Pd₄Al₃ (space group R3̄) was studied in r2SCAN, where its net magnetization equals 0.00 μ_B/atom.
Within r²SCAN+rVV10, SbSeI (space group Pnma) is found to have a net magnetization of 0.00 μ_B/atom.
SrAg₅In₇ (space group Imm2) was studied in r²SCAN+rVV10, where its net magnetization equals 0.00 μ_B/atom.
Within r2SCAN, Ni8ZnSi2 (space group C2/m) is found to have a net magnetization of 0.00 μ_B/atom.
Ti₂CrPd (space group P4/mmm) was studied in r2SCAN, where its net magnetization equals 0.08 μ_B/atom.
Within r2SCAN, cubic TiS₂ (space group Fd3̄m) is found to have a net magnetization of 0.00 μ_B/atom.
LiNiRuSi (space group F4̄3m) was studied in r2SCAN, where its net magnetization equals 0.00 μ_B/atom.
Within r2SCAN, Ni5S8 (space group F-43m) (remark: the magnetic order is undecided) is found to have a net magnetization of 0.00 μ_B/atom.
Within r2SCAN, ThMgAu₂ (space group Fm3̄m) is found to have a net magnetization of 0.00 μ_B/atom.
Within r²SCAN+rVV10, K₃TaTe₂Se₂ (space group Fmm2) is found to have a net magnetization of 0.00 μ_B/atom.
Within r2SCAN, Nb₁₆V₁₅TeO₈₀ (space group Cm) is found to have a net magnetization of 0.00 μ_B/atom.
Tc₃Si (space group P4/mmm) was studied in r2SCAN, where its net magnetization equals 0.00 μ_B/atom.
SnIrSe (space group P2₁) was studied in r2SCAN, where its net magnetization equals 0.00 μ_B/atom.
Within r2SCAN, Dy₂Co₂Ga (space group Immm) (remark: 4f moments left out) is found to have a net magnetization of 0.47 μ_B/atom.
Within HSE06, Mg₅SeS₄ (space group I4/mmm) is found to have a net magnetization of 0.00 μ_B/atom.
La4As3S (space group Cmmm) was studied in r²SCAN+rVV10, where its net magnetization equals 0.00 μ_B/atom.
Within r2SCAN, Rb₃W₂N₅ (space group I4₁) is found to have a net magnetization of 0.00 μ_B/atom.
BaZn(CN₂)₂ (space group Pbca) was studied in r2SCAN, where its net magnetization equals 0.00 μ_B/atom.
La₂MgMoO₆ (space group P1̄) was studied in r2SCAN, where its net magnetization equals 0.00 μ_B/atom.
Within r2SCAN, K2NiF4-type Ca₂GeO₄ (space group I4/mmm) is found to have a net magnetization of 0.00 μ_B/atom.
Within HSE06+D3, BiSbTe₂S (space group R3m) is found to have a net magnetization of 0.00 μ_B/atom.
Within r2SCAN, Ca2Rh3Sn5 (space group Cmc21) is found to have a net magnetization of 0.00 μ_B/atom.
ThB₄ (space group P4/mbm) was studied in r2SCAN, where its net magnetization equals 0.00 μ_B/atom.
Within r2SCAN, Ag16CuHg7Si8O32 (space group P2) (remark: the magnetic order is undecided) is found to have a net magnetization of 0.02 μ_B/atom.